AgHgVO$_{4}$ [#43], gap: HSE06, wavelength: 355, thickness: 500 / r²SCAN / calculated Kane energy parameter of the lowest vertical band-to-band transition: 0.03 eV